{"compound": "NbVO5", "space_group": "Pnma", "system": "Ge substituting for O (site 3 of 4), 1 in 20", "method": "r²SCAN", "net magnetic moment of the simulation cell (spin only) [μ_B]": 2}
{"compound": "alpha-alumina", "system": "substitutional Cu impurity at the Al site (Cu_Al), 1 in 16", "method": "r²SCAN", "net magnetic moment of the simulation cell (spin only) [μ_B]": 2, "largest atomic spin magnetic moment [μ_B]": 0.971}
{"compound": "Mg2SiO4", "space_group": "P-3m1", "system": "Au substituting for Si, 1 in 6", "method": "r²SCAN", "net magnetic moment of the simulation cell (spin only) [μ_B]": 1, "largest atomic spin magnetic moment [μ_B]": 0.654}
{"compound": "VY2O5", "space_group": "C2/c, no. 15", "system": "substitutional Cr impurity at the vanadium site (Cr_V), 1 in 4", "method": "r2SCAN+rVV10", "net magnetic moment of the simulation cell (spin only) [μ_B]": 5, "largest atomic spin magnetic moment [μ_B]": 1.470}